First-principles data

compound, space group, system, method, remark, result
Si DB with Si_2O backbonding near the Al2O3/Si(001) interface, -, "0.6 Å into the Si from interface 1, the upper (001) face of Si against Al2O3, total charge 0, reaction: Si• + H2O → Si-OH + H", r2SCAN + harmonic transition-state theory, "one path at one site in one model; the released atom ends up bonded, not free; an end point may not be fully relaxed; more than one step, with one saddle converged; only H's modes are counted; no tunnelling; not checked against measurements", "ratio of reverse rate constants for H and D, k_r(H)/k_r(D), at 125 °C 2.3; ratio of reverse rate constants for H and D, k_r(H)/k_r(D), at 400 °C 1.8"
SiCl3N(CH3)2* → N(CH3)2* + SiCl3* on Si-terminated TaSi2(10-12), -, -, r2SCAN+rVV10//rev-vdW-DF2, the same calculation in rev-vdW-DF2 missed its lab check, activation energy from the adsorbed reactant 1.41 eV; transition-state energy referenced to the vapour-phase reactant 0.65 eV
monoclinic Ga2O3, -, "nearest-neighbor N(O)–V(Ga) pair, charge +3, spin 1/2, on the Ga site with 4 O at a mean 1.84 Å and the O site with 3 Ga at a mean 1.91 Å, about Cs symmetry, nucleus: O with 3 Ga at 1.86 to 1.92 Å, 3.89 Å from the atom with the most spin", HSE06 hybrid DFT, -, isotropic ¹⁷O HFCC -7.84 MHz; ¹⁷O dipolar hyperfine coupling T (A∥ = a_iso + 2T) -1.47 MHz; ¹⁷O C_Q 6.08 MHz; η 0.25; ∫(ρ↑ − ρ↓) dV over the atom's Voronoi cell 0.008 electrons; net s-electron spin within the atom's projector augmented-wave sphere 0.001 electrons
amorphous SiCN:H with a hydrogen content of 39 at.% (simulation cell Si36N22C28H54), -, "reaction Si-H + CH3OH → Si-OCH3 + H2 of one molecule with one Si-H bond, one site selected for low TS energy, d(Si–H) = 1.49 Å, attacked Si with 1 H, 2 N and 1 C neighbors, leaving H with 1 Si", transition-state theory on r2SCAN+rVV10, not checked against measurements; the glass is a bond-switching model; other bonds change too; no tunnelling or back reaction, log10(A/s⁻¹) at 900 °C (ZPE term included in A) 11.3
gaseous Rh(MeCp)(C4H6)⁻, -, "rearranged, anion of: (butadiene)(methylcyclopentadienyl)rhodium", ωB97M-V//ωB97X-D3(BJ), the ion is at best metastable, spin multiplicity of the ground state 2
monoclinic HfO2, P21/c, "interstitial O, charge +1, spin 1/2, about C1 symmetry, nucleus: Hf with 8 O at 2.04 to 2.77 Å, 2.77 Å from the atom with the most spin", DD-PBE0 on HSE06 geometries, the isotropic part lacks core polarization, isotropic hyperfine coupling constant of ¹⁷⁷Hf 4.70 MHz; ¹⁷⁷Hf dipolar HFC A_dip (A∥ = A_iso + 2A_dip) 1.76 MHz
the gas-phase ligand exchange Cu(acac)2 + BH3 → CuH(acac) + BH2OC(CH3)(CHC(CH3)(O)), -, acac: acetylacetonate, PBE0-D3(BJ)//ωB97X-D3(BJ), not checked against measurements, Δ_rH(298 K) -34.3 kJ/mol
first TS of Si-N bond scission by H3PO4 in aqueous solution (Si(NH2)3-N(SiH3)2 cluster model of silicon nitride), -, "3 further explicit waters, etchant at 1 mol/L, associative path; at this point: Si-O forms", ωB97M-V/SMD//B3LYP-D4, -, Si-N Wiberg bond order (bond to the leaving group) 0.75; IAO atomic charge at the Si centre 1.74 e; IAO charge on the leaving N -1.33 e; WBI of the forming Si–O bond 0.10
SiI3OCH(CH2N(CH3)2)(CH3) adsorbate on Ni–Si-terminated NiSi(111), -, -, detailed balance with unit sticking on r2SCAN+rVV10//rev-vdW-DF2, the same calculation in rev-vdW-DF2 missed its lab check on binding energies, log₁₀ of the desorption rate coefficient in s⁻¹ at 200 °C -0.2; log₁₀ of the desorption rate coefficient in s⁻¹ at 300 °C 3.3; log₁₀ of the desorption rate coefficient in s⁻¹ at 400 °C 5.7
amorphous GaZnO_x (Ga/Zn = 2/1), -, "Ga atom (bonded to 5 O; 3.75 Å from the defect) at interstitial H (charge -1; as a hydroxyl; nearest metals Zn at 2.6 Å, Zn at 2.6 Å, Zn at 2.6 Å, Zn at 2.7 Å and Zn at 2.7 Å)", LAK on r2SCAN geometries, "such values missed their lab check; a learned potential made the glass; metals trap two of the electrons, and in HSE06 such forms are almost never as stable as charge +1; includes a lasting rearrangement of the glass", NQCC C_Q for Ga-71 -14.8 MHz
Ir(111) surface with a 1/4 ML (2×2) oxygen overlayer in fcc hollow sites, -, "Cl atom (in Cl5W; bonded to W; Cl-W 2.32 Å) of reacted WCl6 (split into Cl5W (on Ir and O) and Cl (on Ir)), surface concentration Γ = 0.98 nm⁻²", PBEsol ΔSCF on r2SCAN+rVV10 geometries, "its lab check passed, but had no case like this; other products may be lower", binding energy E_b of the chlorine 2p3/2 level with respect to the Fermi energy after calibration to one experimental line 197.82 eV
"I-covered Cu(111) at a coverage of 9.1 I atoms/nm², starting from the clean surface", -, "reaction 1/2 I2(g) → I(surface), 0.66 nm^2 surface supercell", r2SCAN+rVV10, "this method missed its lab check; a rebuilt layer, which a real surface needn't reach", "mean ΔE_rxn from zero up to this coverage -1.34 eV; coverage-averaged reaction energy, 6.1 nm⁻² → this coverage 0.13 eV"